Simulation summary

NaLi2Rh3Se6 in R-3, on the lattice of NaLi2Rh3S6
functional: hybrid DFT (HSE06)
theoretical E<sub>g</sub> (direct): 1.482 eV